First-principles data

Q: What does MS1 give for Ti4IrAl5 (P4/mmm) (remark: doubtful: it includes the strain energy of another functional's geometry)?
A: The formation enthalpy is -0.5 eV per atom.

Q: What does PET-OMat-S (machine-learned potential) give for the strontium palladium telluride SrPdTe (I4_1md)?
A: The formation enthalpy is -1.1 eV per atom.

Q: What does SevenNet-l3i5 (machine-learned potential) give for CoCu3Ni4 (P4/mmm)?
A: The formation enthalpy is 0.0 eV per atom.

Task: estimate the DFT-PBEsol result for PbH4O2Br2 (C2/m).
Answer: formation enthalpy -1.0 eV per atom

Q: What does DFT-r2SCAN give for Y2PtAuGa4Al8 (I4/mmm)?
A: The formation enthalpy is -0.6 eV per atom.

Task: estimate the SevenNet-l3i5+D3(BJ) (machine-learned potential) result for ordered Zn2Sn0.5Ge0.5O4 (C2/m).
Answer: formation enthalpy -1.6 eV per atom

Q: What does r2SCAN+rVV10+SOC give for ordered Mg0.375Zn0.625S0.75Te0.25 (P3m1)?
A: The formation enthalpy is -1.1 eV per atom.

Task: estimate the DFT-PBEsol result for Cd2HgZn2Te5 (I-4m2).
Answer: formation enthalpy -0.3 eV per atom

Task: estimate the DFT-HSE06 result for ordered CuIn0.25Ga0.25Al0.5S2 (Amm2).
Answer: formation enthalpy -0.8 eV per atom

Q: What does r2SCAN+D4 give for CH6F6N3P (R-3m)?
A: The formation enthalpy is -1.5 eV per atom.

Q: What does WC give for Mg2PbSe2Te (Cmc2_1) (remark: doubtful: it includes the strain energy of another functional's geometry)?
A: The formation enthalpy is -0.9 eV per atom.

Task: estimate the OFR2 result for CoFe2Si (Fm-3m).
Answer: formation enthalpy -0.2 eV per atom

Task: estimate the DFT (LDA) result for intermetallic Zr3Ga2 (P4/mbm) (remark: doubtful: it includes the strain energy of another functional's geometry).
Answer: formation enthalpy -0.6 eV per atom

Task: estimate the DFT-r2SCAN result for ordered ScP0.5As0.5 (R-3m).
Answer: formation enthalpy -1.7 eV per atom

Task: estimate the DFT-HSE06 result for HgPbZn8Se6Te4 (C2).
Answer: formation enthalpy -0.6 eV per atom

Task: estimate the SevenNet-0+D3(BJ) (machine-learned potential) result for ordered Ga0.375Al0.625N (Pm) (50% unlike-species pairs, Pm ordering).
Answer: formation enthalpy -1.2 eV per atom

Task: estimate the rev-vdW-DF2 result for AgSb2Se4 (R-3m).
Answer: formation enthalpy -0.2 eV per atom

Q: What does DFT-HSE06 give for intermetallic TaNi4Al5 (P4/mmm) (remark: doubtful: it includes the strain energy of another functional's geometry)?
A: The formation enthalpy is -0.7 eV per atom.

Task: estimate the MS-B86bl result for the magnesium germanide MgGe2 (R-3m).
Answer: formation enthalpy 0.0 eV per atom

Q: What does DFT-r2SCAN give for intermetallic Rh7Au2 (P-31m)?
A: The formation enthalpy is 0.1 eV per atom.

Q: What does DFT-PBEsol give for Cs2YScS4 (P-3m1)?
A: The formation enthalpy is -1.8 eV per atom.

Q: What does MS0 give for Ag6AsPS8 (Pm) (remark: doubtful: it includes the strain energy of another functional's geometry)?
A: The formation enthalpy is -0.1 eV per atom.

Task: estimate the PET-OMat-S (machine-learned potential) result for ordered BaAg2In1.5Ga0.5 (P-4m2) (remark: doubtful: it relaxed to a cell whose proportions differ from the given one's by over 8%).
Answer: formation enthalpy -0.3 eV per atom

Q: What does r2SCAN-L give for Hf3RhNi2Al3 (P-62m)?
A: The formation enthalpy is -0.7 eV per atom.